First-principles data

crystal & space group & system & functional & result \\
\hline
CGaTa$_2$ MAX phase & - & Ga-site In, 1 in every 8 substituted & r²SCAN & density of states within about 0.4 eV of the Fermi level 0.342 states/eV per atom \\
CuTa & P4/nmm & (100) facet, film thickness 11.1 Å & HSE06 & work function 4.2 eV \\